Calculated properties

Calculations on CuPdNiGa intermetallic (F-43m) with DFT-LDA yield a DOS within ~0.2 eV of EF of 0.505 states/eV per atom and a mean magnitude of the group velocity on the Fermi surface of 5.799 10⁵ m/s.

Calculations on VPtNi (Imm2) (+2% uniaxial strain along [100]) with SCAN yield a DOS within ~0.2 eV of EF of 0.754 states/eV per atom and a mean magnitude of the group velocity on the Fermi surface of 3.551 10⁵ m/s.

With DFT (PBEsol), we obtain for Al5InWO12 (P1) (+1% biaxial strain in the (001) plane, other dimensions held) a hole effective mass (harmonic mean over directions) of 3.140 m_0.

With DFT (PBEsol), we obtain for the lithium vanadium niobium oxide Li3V3NbO8 (C2/m) (-3% biaxial strain in the (001) plane) a length of lattice vector a of 9.630 Å, a length of lattice vector b of 5.567 Å, a lattice constant c of 5.993 Å, a theoretical density of 4.819 g/cm3, a nearest-neighbor distance averaged over all atoms of 2.015 Å and a shortest center-to-vertex distance in the O coordination polyhedron of 1.992 Å.